DFT results

Y₂Ir₂In (Immm, no. 71) (-3% biaxial strain in the (100) plane) was studied in GGA-PBEsol (remark: without LO-TO splitting), where its highest Γ-point phonon frequency equals 206 cm⁻¹.
Within HLE17, Pb3HgSTe3 (R3m) is found to have a m_e* of 0.25 m_e.